| compound | symmetry | system | method | result |
|---|---|---|---|---|
| CrMnAl | I4mm, no. 107 | Cr-site Fe, 1 out of 9 | PBEsol | density of states within about 0.4 eV of the Fermi level 0.649 states/eV per atom |
| NbV5C4 | P4/m | - | PBEsol | density of states within about 0.4 eV of the Fermi level 0.544 states/eV per atom; Young's modulus (Hill average) 413.6 GPa; highest zone-centre vibration of the computed cell 629.1 cm⁻¹; energy of mixing from Nb3C2 and V3C2 in the P4/mbm structure 97.80 meV/atom |
| CaTaGe | P4/nmm | neutral Ta vacancy, 24-atom cell | BEEF-vdW | density of states within about 0.4 eV of the Fermi level 0.698 states/eV per atom |
| ZrWC2 | P3 | Hf substituting for Zr (6-fold site), 1 in 9 | HSE06 | density of states within about 0.4 eV of the Fermi level 0.298 states/eV per atom |